Simulation summary

We ran DFT (LDA) on tetragonal CaNbO2S (P4/mmm) and found that its density of states within about 0.2 eV of the Fermi level is 0.270 states/eV per atom, its shear modulus (Hill average) is 57.60 GPa, its Young's modulus (Hill average) is 153.3 GPa, its elastic constant C11 is 396.2 GPa, its elastic constant C12 is 112.0 GPa and its elastic constant C13 is 40.71 GPa.